Computed values

With r²SCAN+rVV10, we obtain for monoclinic Ba$_{2}$BiPaS$_{6}$ [C2/m, monoclinic] an electron effective mass m$_{n}$* (density of states) of 9.4 m0, a 300 K effective density of conduction-band states N$_{C}$ of 7.2e+20 per cm³, an energy difference between the first and second conduction bands of 0.01 eV, a hole effective mass m$_{h}$* of 2.8 m0, a valence-band density-of-states effective mass of 9.7 m0 and an effective DOS N$_{v}$ (T = 300 K) of 7.6e+20 per cm³.